{"compound": "ZrScTe4", "space_group": "P2/m, monoclinic", "method": "r2SCAN+rVV10", "states at the Fermi level per eV per atom of its element (Sc 3d)": 0.15, "states at the Fermi level per eV per atom of its element (Zr 4d)": 0.20, "states at the Fermi level per eV per atom of its element (Te 5s)": 0.006, "states at the Fermi level per eV per atom of its element (Te 5p)": 0.43}
{"compound": "NiBi2CaO6", "space_group": "P21/c, monoclinic", "method": "r2SCAN+U shifted to the HSE06 gap", "computed onset above band gap [eV]": 0.22, "onset of direct absorption at 10 per μm [eV]": 2.42, "direct absorption at 589 nm [per μm]": 0.083, "efficiency of an ideal solar cell 0.5 μm thick by direct absorption [%]": 17.0}
{"compound": "SnGaCu2Te4", "space_group": "I-42m, tetragonal", "method": "r2SCAN+rVV10", "band centre from the Fermi level (filled shells, Sn 5s) [eV]": -7.16, "electrons per atom (filled shells, Sn 5p)": 2.0, "electrons per atom (filled shells, Te 5s)": 1.7, "band centre from the Fermi level (filled shells, Te 5s) [eV]": -12.09, "electrons per atom (filled shells, Te 5p)": 4.4, "band centre from the Fermi level (filled shells, Te 5p) [eV]": -3.62}
{"compound": "RhLa8Ge5", "space_group": "I-4, tetragonal", "method": "DFT-r2SCAN", "magnetisation [T]": 0.017, "spin polarisation at Fermi level [%]": 1}
{"compound": "Ta6Mo5Mn", "space_group": "Immm", "method": "DFT-r2SCAN", "plasma frequency [eV]": 4.38, "rms Fermi velocity [×10⁵ m/s]": 4.33, "resistivity times mean free path [×10⁻¹⁶ Ω m²]": 12.2, "lowest plasma frequency [eV]": 3.76, "highest plasma frequency [eV]": 5.28, "resistivity times mean free path along best axis [×10⁻¹⁶ Ω m²]": 8.31}
{"compound": "OsNdSi3", "space_group": "I4mm, tetragonal", "method": "DFT-r2SCAN", "nearest neighbours (Os–Si) [Å]": 2.34, "nearest neighbours (Nd–Si) [Å]": 3.10}
{"compound": "In6Zr5Mg", "space_group": "C2/m, monoclinic", "method": "DFT-r2SCAN", "states at the Fermi level per eV per atom of its element (Zr 4d)": 0.90, "states at the Fermi level per eV per atom of its element (In 5s)": 0.023, "states at the Fermi level per eV per atom of its element (In 5p)": 0.16}
{"compound": "HfInCuS4", "space_group": "Imma, orthorhombic", "method": "DFT-r2SCAN", "hole mass (along a) [m_e]": 0.64, "hole mass (along c) [m_e]": 0.98, "hole mass (along b) [m_e]": 1.5}